Calculated properties

reaction Ru(EtCp)2* → Ru(cyclo[C(CHCH3)CHCHCHCH])(EtCp)* + H* on Ru(10-11) | harmonic transition-state theory on optB88-vdW//rev-vdW-DF2 (remark: the same calculation in rev-vdW-DF2 missed its lab check on barriers; an adsorbate's ring lies on the surface, and has nearly left its metal) | log10 k_b (s⁻¹ per site, unit coverages) at 300 °C: -15.0
Al1 N1, nitrogen-site vacancy next to a substitutional sulfur impurity at the nitrogen site, spin-1/2 center with charge -1 and roughly C1 symmetry | DD-PBE0 on HSE06 geometries | total spin population on the Al atoms: 0.72 electrons | total spin population on the N atoms: 0.27 electrons | total spin population on the S atoms: 0.01 electrons
antiferrodistortive SrTiO3, substitutional osmium impurity at the titanium site, charge +3, spin 1/2, about C1 symmetry, nucleus: O with 2 Ti at 1.89 to 2.02 Å and 4 Sr at 2.74 to 2.78 Å, 4.35 Å from the atom with the most spin | r2SCAN on HSE06 geometries (remark: some of the distortion may be the host's own; in a test radical the isotropic part was over 25% off the all-electron value) | isotropic part of the ¹⁷O hyperfine tensor: -1.74 MHz | electron–nuclear dipolar coupling constant T for ¹⁷O (A∥ = A_iso + 2T): -1.41 MHz
polar orthorhombic (Pca21) ZrO2 with Mg on 3.12% of the cation sites, compensating vacancies on 1.56% of the O sites and uncompensated vacancies on 1.56% of the O sites, stress-free, one quasi-random Zr31MgO62 cell, uniform polarization reversal with oxygen crossing the cation planes, through Pbcm | r2SCAN+rVV10 | average relative displacement of anions and cations on polarization reversal: 0.716 angstrom | anion effective charge Z_eff averaged over its displacement: -1.99 e
SiC (F-43m), in tension along [221], other stresses relaxed | r2SCAN meta-GGA | minimum eigenvalue of the acoustic tensor at 15% tensile strain: 58.8 GPa
amorphous oxide of In and Zn in the atomic ratio 1:5, O atom (bonded to 4 Zn; 3.42 Å from the defect) at interstitial H (charge -1; as a hydroxyl; nearest metals Zn at 2.2 Å, Zn at 2.3 Å, Zn at 2.4 Å, Zn at 2.4 Å and Zn at 2.5 Å) | HSE06 on r2SCAN geometries (remark: such values missed their lab check; a learned potential made the glass; metals trap two of the electrons, and in HSE06 such forms are almost never as stable as charge +1; includes a lasting rearrangement of the glass) | C_Q(¹⁷O): 2.26 MHz
aqueous cleavage of the Si-O bond of SiF-O at a corner of the prism Si6O9, on the edge between its two triangles, whose other corners bear H (a cluster model of SiO2) by F⁻, microsolvated by 3 extra waters, 1 mol/L etchant, associative route | LC-ωPBE-D3(BJ)/SMD//B3LYP-D4 (remark: this method missed its lab check; the change with temperature is unreliable) | decadic logarithm of the Eyring–Polanyi rate per bond in s⁻¹ at 80 °C with etchant at 1 mol dm⁻³: 2.8
hexagonal Ga1 N1 (P6_3mc), primary knock-on gallium atom, wz, primary knock-on atom with 4 N neighbours, 192 atoms, T = 0 K, launched along [-0.7 1 -0.3 0.12], 50° off a bond, passing 0.8 Å from the Ga atom 3.1 Å downrange | r2SCAN molecular dynamics | peak kinetic energy of any non-PKA atom (11.9 eV recoil): 2.5 eV | peak kinetic energy of any non-PKA atom (14.3 eV recoil): 2.6 eV | peak kinetic energy of any non-PKA atom (17.2 eV recoil): 3.1 eV | peak kinetic energy of any non-PKA atom (20.6 eV recoil): 4.0 eV | peak kinetic energy of any non-PKA atom (24.8 eV recoil): 5.2 eV | peak kinetic energy of any non-PKA atom (29.7 eV recoil): 6.5 eV
aqueous-phase oxidation of Al(OH)2(H2O)-PH2 (a model cluster for AlP) with H2O2 at the Al-P bond, multistep oxidation in 1 M etchant with 3 extra explicit solvent waters | B3LYP-D4/C-PCM (remark: this method missed its lab check; B3LYP-D4 and ωB97M-V disagree, so the saddle may be misplaced; the metal has fewer neighbors than in many solids, so may react far more easily than its film; the metal may hold too few waters; ωB97M-V's barriers on metals are below measured ones) | G(top) − G(bottom) at 25 °C for the two points that set the ωB97M-V barrier: 47.0 kJ mol⁻¹
(111)-oriented bixbyite In2O3 with a bare surface, surface In atom (bonded to 5 O, and to O of the adsorbate; 0.8 Å below the adsorbate-free surface's top heavy atom; one of 2 alike) beside intact adsorbed HCOOH, surface coverage 0.56 nm⁻² | PBEsol ΔSCF on r2SCAN+rVV10 geometries (remark: its calibration, in a metal, may not carry over; at best metastable, as a reacted form is lower; a bond of the surface opens) | In 3d5/2 core-level binding energy (CLBE, from the surface's pre-adsorption vacuum level, aligned to one measured peak): 449.08 eV
anatase TiO2, substitutional yttrium impurity at the titanium site next to a substitutional yttrium impurity at the titanium site, charge -1, spin 1/2, about C1 symmetry, nucleus: O with 3 Ti at 1.91 to 1.99 Å, 2.6 Å from the atom with the most spin | HSE06 hybrid DFT | isotropic part of the ¹⁷O hyperfine tensor: -12.9 MHz | electron–nuclear dipolar coupling constant T for ¹⁷O (A∥ = A_iso + 2T): -7.94 MHz | Voronoi atomic spin population ρ: 0.045 electrons | integrated s spin density inside the atomic PAW sphere: 0.002 electrons | N_p↑ − N_p↓ in the atom's PAW sphere: 0.040 electrons
SnF4 (001), reaction Sn(OCH3)3* + F* → Sn vacancy + SnF(OCH3)3(g) at a top Sn atom (originally bonded to 6 F), lateral cell area of 1.65 nm² | ωB97M-V//r2SCAN+rVV10 (remark: not checked against measurements) | energy required for desorption of the etch product: 4.78 eV
wet-etch reaction in which liquid water breaks the Si-Si bond of silicon modeled as a Si(SiH3)F2-SiH3 cluster, without additional explicit water molecules, etchant 1 mol L⁻¹, direct path (no adduct) | ωB97M-V/SMD//B3LYP-D4 (remark: this method missed its lab check; the change with temperature is unreliable) | Gibbs free energy of activation ΔG‡ at 80 °C for the greatest climb from the reactants or any previously reached minimum: 142.9 kJ mol⁻¹ | log10 of the reaction rate per bond in 1/s from the Eyring equation for pure water at 80 °C: -8.3 | Gibbs free energy of activation ΔG‡ at 160 °C for the greatest climb from the reactants or any previously reached minimum: 150.2 kJ mol⁻¹ | log10 of the reaction rate per bond in 1/s from the Eyring equation for pure water at 160 °C: -5.2
α-AlF3(01-12) decorated with a single added AlF3 unit, ligand transfer F* + AlCl(CH3)2 → Cl* + AlF(CH3)2, which hands Cl to the added Al atom (originally bonded to 5 F; already with 1 Cl in place of as many F), lateral cell area of 1.92 nm² | ωB97M-V//r2SCAN+rVV10 (remark: not checked against measurements) | binding energy of the reactant on the surface before reaction (negative if bound): -2.16 eV | ΔE_r from isolated reactants to desorbed products: 0.29 eV | reaction energy to the adsorbed products, referenced to the separated reactants, excluding desorption: -2.45 eV | energy change on desorption of the gaseous product: 2.73 eV
amorphous In-Ga oxide (In:Ga = 1:5), O atom (bonded to 1 In and 2 Ga at 1.86 to 2.10 Å), defect-free, quenched sample 7 | HSE06 on r2SCAN geometries (remark: such values missed their lab check; a learned potential made the glass) | C_Q(¹⁷O): 4.74 MHz
gas-phase reaction CH2CCHCHCHCCH → CHCCHCCHCCH + H2 | r2SCAN-D4//PBE0-D3(BJ) (remark: the same calculation in ωB97M-V missed its lab check on main-group barriers) | one-step enthalpy of activation, 298 K: 342.9 kJ mol⁻¹
monoclinic (P21/c) Hf0.75Zr0.25O2 with Ga on 12.5% of the cation sites and compensating vacancies on 3.12% of the O sites, stress-free, one quasi-random Hf21Zr7Ga4O62 cell | HSE06 hybrid DFT (remark: not checked against measurements) | ⟨ε_∞⟩: 4.21
amorphous SiO2 with 4.1 F per nm², C atom (bonded to 2 H, N and C; C-N 1.51 Å, C-C 1.52 Å) of intact adsorbed Hf(NEt2)4, coverage 0.69 per nm² | r2SCAN+rVV10 (remark: one small patch, and a learned potential made the glass; the surface is metastable, as it has a lower form) | C-H bond length (min): 1.09 angstrom | max. C-H bond distance: 1.10 angstrom | height relative to the topmost heavy atom of the surface before adsorption: 0.7 angstrom
hexagonal Al1 N1 Ti2 (P6_3/mmc), substitutional bismuth impurity at the titanium site | optB86b-vdW on r2SCAN geometries (remark: not checked against measurements) | Bi impurity formation energy, referenced to bulk Bi and bulk Ti: 4.73 eV
m-HfO2, substitutional scandium impurity at the hafnium site next to a substitutional nitrogen impurity at the oxygen site, charge +1, spin 1/2, on the O site with 3 Hf at a mean 2.08 Å, about C1 symmetry, nucleus: O with 1 N at 1.39 Å, 2 Hf at 2.25 to 2.26 Å and 1 Sc at 2.26 Å, 1.39 Å from the atom with the most spin | HSE06 hybrid DFT | isotropic part of the ¹⁷O hyperfine tensor: -12.1 MHz | electron–nuclear dipolar coupling constant T for ¹⁷O (A∥ = A_iso + 2T): -20.9 MHz | nuclear quadrupole coupling constant of ¹⁷O: -11.8 MHz | η_EFG: 0.55 | Voronoi atomic spin population ρ: 0.112 electrons | integrated s spin density inside the atomic PAW sphere: 0.002 electrons
tetragonal Al3 Nb1 (I4/mmm), substitutional rhenium impurity at the aluminum site, lowest-energy inequivalent site | PBEsol on r2SCAN geometries (remark: not checked against measurements) | Re impurity formation energy, referenced to bulk Re and bulk Al: 2.13 eV
gaseous P(SiMe3)Cl2, name: dichloro(trimethylsilyl)phosphine | G0W0@ωB97X-D3(BJ)//ωB97X-D3(BJ) | binding energy of occupied level 13, counted from the highest, with levels of like energy grouped: 19.1 eV
dissociation of adsorbed SiH3Cl into SiH2Cl* and H* on Si-terminated CoSi2(111) bearing 6.3 CH2CHCH2 per nm², simulation cell of 1.12 nm² in the surface plane | rev-vdW-DF2 (remark: this method missed its lab check on clean surfaces' barriers; the surface itself rearranges; the barrier may be too high, as the path starts above the reactants' lowest state; the layer rearranges into a higher form than its reference, and a lower one may exist; the search may have missed a lower arrangement of the layer; a lower path may have been missed; DFT didn't follow the whole path) | activation energy from the adsorbed reactant: 2.11 eV
transition state of the gas-phase abstraction Ir(acac)(CO)2 + O → Ir(CH3C(O)CHC(CH2)O)(CO)2 + OH, triplet path, step 2 of 2; acac: acetylacetonate | ωB97X-D3(BJ) | distance between the C and H atoms whose bond is broken in the reaction: 1.28 angstrom | Mayer bond index of the C-H bond that the reaction cleaves: 0.58 | r(O–H) for the bond made in the reaction: 1.24 angstrom | Mayer bond order of the O–H bond formed in the reaction: 0.47